Compound & Space group & System & Method & Remark & Result \\
\hline
monoclinic HfO2 & P21/c & Zr migration by the vacancy mechanism, path: the lowest for long-range travel along one line, on Hf's site, paired with a vacancy of Hf, charge -4 & GGA-PBEsol & a rival form or path lies close; not checked against measurements & migration volume (positive if pressure raises the barrier) -5.7 Å³; slope of the migration barrier with tensile biaxial strain in the (001) plane 38 meV/%; slope of the migration barrier with tensile strain under uniaxial stress along [100] 26 meV/% \\
c-elemental silicon & - & migration of the N_{Si}–Va_{Si} pair, path: the lowest for long-range travel, charge 0 & r²SCAN & this method missed its lab check & migration volume (positive if pressure raises the barrier) 13.0 Å³; slope of the migration barrier with tensile biaxial strain in the (001) plane (minimum over orientations) -129 meV/%; slope of the migration barrier with tensile biaxial strain in the (001) plane (maximum over orientations) -81 meV/%; slope of the migration barrier with tensile strain under uniaxial stress along [110] (minimum over orientations) -199 meV/%; slope of the migration barrier with tensile strain under uniaxial stress along [110] (maximum over orientations) 123 meV/% \\